rhombohedral LiGeAs in #166 by HSE -> calculated minimum vertical band gap 0.174 eV
cubic Zr2Lu2Se7 in #227 by HSE -> calculated minimum vertical band gap 0.815 eV
orthorhombic TaLi3Se2Te2 in #35 by HSE -> calculated minimum vertical band gap 3.128 eV
MgAl2SnO6 in P-3m1, on the lattice of MgGa2SnO6 by DD-RSH-CAM+SOC -> calculated minimum vertical band gap 2.944 eV
Zn2SSe in P-4m2 by DFT-LDA -> calculated minimum vertical band gap 1.589 eV
orthorhombic ordered In0.8Ga0.2P0.8Sb0.2 in #44, at 1.5 GPa by GW (G0W0 from r²SCAN) -> calculated minimum vertical band gap 0.938 eV
alpha-GaAgO2 in #166, +1.5% uniaxial strain along [1-100] by HSE -> calculated minimum vertical band gap 3.464 eV; vs expt.: unstrained GaAgO2 (β, Pna21): band gap 2.1 eV
rhombohedral ordered In0.5Ga0.25Al0.25P in #160, on the lattice of In2GaAlAs4 by PBE0+SOC -> calculated minimum vertical band gap 1.807 eV
orthorhombic ordered Sc0.4Ga0.6N in #44, on the lattice of Sc2Al3N5 by DD-r²SCANH -> calculated minimum vertical band gap 4.145 eV
rhombohedral LaH2Br in #166, at 4.5 GPa by HSE06+D3 -> calculated minimum vertical band gap 3.638 eV
cubic RuNbP in #216 by HSE -> calculated minimum vertical band gap 2.485 eV, hole conductivity effective mass (directional harmonic mean) 0.557 m_0, G_Hill 85.21 GPa, E_Hill 227.2 GPa, elastic stiffness constant C11 312.3 GPa, elastic stiffness constant C12 184.2 GPa
YSc3In2N6 in P2/m by HSE -> calculated minimum vertical band gap 1.913 eV
monoclinic AuKCs3I2Cl in #6 by DD-r²SCANH -> calculated minimum vertical band gap 5.432 eV
tetragonal NbSbO5 in #85 by DFT-LDA -> calculated minimum vertical band gap 2.482 eV
monoclinic ordered Sc0.25Ga0.25Al0.5N in #6, at 8 GPa by mBJ -> calculated minimum vertical band gap 4.561 eV
CsBaCl3 in P4/mbm, on the lattice of CsSrCl3 by GGA-PBEsol -> calculated minimum vertical band gap 5.112 eV